| Compound | Space group | Case | Functional | Remark | ΔE<sub>sub</sub> [eV] |
|---|---|---|---|---|---|
| Al<sub>2</sub>CO (aluminum monoxycarbide) | #122 | O-site F, 1 in every 8 substituted | r2SCAN | - | 2.82 |
| GeCu<sub>2</sub>O<sub>4</sub> | #70 | Ge-site W, 1 in every 4 substituted | PBEsol | - | -1.64 |
| Ti<sub>2</sub>MnIr<sub>2</sub>NiAl<sub>2</sub> | #115 | Ir-site Ru (site 1 of 2), 1 in every 8 substituted | r2SCAN+SOC | - | 0.73 |
| Zr<sub>3</sub>O | #182 | Zr-site Pd, 1 in every 18 substituted | r2SCAN+SOC | - | 0.51 |
| Sc<sub>5</sub>AlN<sub>6</sub> | #164 | Sc-site Hf (site 3 of 3), 1 in every 20 substituted | r2SCAN+D3(BJ) | doubtful | -0.33 |
| NaCl-type magnesium selenide | - | Mg-site P, 1 in every 16 substituted | optB88-vdW | doubtful: it includes the strain energy of another functional's geometry | 4.56 |
| Pd<sub>3</sub>NiSi<sub>4</sub> | #6 | Si-site Ge (site 2 of 4), 1 in every 16 substituted | MACE-MPA-0 (machine-learned potential) | - | 0.28 |
| Pd<sub>5</sub>Sn | #12 | Pd-site In (site 3 of 3), 1 in every 30 substituted | SOGGA | - | -0.53 |